First-principles data

At the r2SCAN+rVV10 level, a neutral vacant Cr site in Cr2GaKO8 (#12) (36 atoms per supercell, pure elements as reference) (remark: doubtful: it includes the strain energy of another functional's geometry) shows a formation energy of 10.7 eV.
According to r2SCAN+D3(BJ), the neutral Hg self-interstitial in SnHgRbCs (#38) (32 atoms per supercell, pure elements as reference) (remark: doubtful: it includes the strain energy of another functional's geometry) has a formation energy of 0.3 eV.
According to BEEF-vdW, a neutral vacant Ge site (site 4 of 4) in Ge3Si4 (#119) (in the germanium-rich limit, using a cell of 28 atoms) (remark: doubtful: it includes the strain energy of another functional's geometry) has a formation energy of 3.0 eV.
According to DFT-r2SCAN, a neutral vacant Ru site in RuMgCa2O6 (#12) (40 atoms per supercell, pure elements as reference) has a formation energy of 11.3 eV.